Calculated properties

PBEsol+D3(BJ) predicts that AlIn3Se8 (Cm, no. 8) has an average electron effective mass of 0.15 m_0.
N12 predicts that Ca2MgO3 (P-3m1) has an average electron effective mass of 0.70 m_0.
DFT (r2SCAN) gives AsClI2Mg3 (Pm, no. 6) an average electron effective mass of 0.29 m_0.
SG4 predicts that CaSe2Zn (R-3m, no. 166) has an average electron effective mass of 0.33 m_0.
SCAN+rVV10 predicts that Al3P2As (I-4m2) (remark: doubtful) has an average electron effective mass of 0.32 m_0.
DFT-PBEsol predicts that LaSe3Y (Fdd2, no. 43) has an average electron effective mass of 0.49 m_0.
DFT (r2SCAN) gives La2Au2S5O (P1) an average electron effective mass of 0.71 m_0.
DFT-PBEsol gives K3S2Sc3SeTe3 (Cm, no. 8) (remark: doubtful) an average electron effective mass of 0.63 m_0.